With DFT-HSE06, we obtain for V_O near an interface of Hf0.5Zr0.5O2/SiO2/Si(001) (2.8 Å into the amorphous Hf0.5Zr0.5O2 from interface 3, the second interface of SiO2 with Hf0.5Zr0.5O2, at a site bonded to 1 Hf + 3 Zr) (remark: one site in one model; this method missed its lab check) an isotropic hyperfine coupling constant A_iso of the 91Zr nucleus with the most spin density, charge state +1 of -73.2 MHz.
Calculations on O-vacancy defect near the interface of an amorphous ZrO2 film on amorphous Al2O3 (a-Al2O3 side, 2.0 Å from interface 2, local coordination 3 Al + 1 Zr) with DFT-HSE06 (remark: one site in one model; this method missed its lab check) yield an isotropic hyperfine coupling constant A_iso of the 91Zr nucleus with the most spin density, charge state +1 of -92.6 MHz.